First-principles data

We ran PET-OMat-S (machine-learned potential) on Co2Mn4Pd3 (C2/m, #12) and found that its isotropic shear modulus μ (Hill approximation) is 50.40 GPa, its Young's modulus E in the Hill approximation is 124.0 GPa, its ν_VRH is 0.231, its isotropic aggregate V_P is 4.031 km s⁻¹, its polycrystalline shear wave velocity is 2.386 km s⁻¹ and its Debye temperature Θ_D from the average sound velocity is 328.9 K.
We ran optB88-vdW on CHfNV (R3m, #160) and found that its ΔE_f is -1.24 eV/atom.
When BiLa2O4SbTe2 (Amm2, #38) is calculated with HSE06 hybrid DFT, the computed direct band gap is 1.784 eV.
We ran r2SCAN meta-GGA on MnNi6Zn (P-6m2) (-2.4% uniaxial strain along [1-100]) and found that its cell parameter a is 4.959 Å, its c is 4.089 Å, its theoretical density is 8.852 g/cm³, its average distance from each atom to its closest neighbor is 2.453 Å, its minimum first-shell distance around Ni is 2.433 Å and its distance from nickel to the furthest atom in its first coordination sphere is 2.623 Å.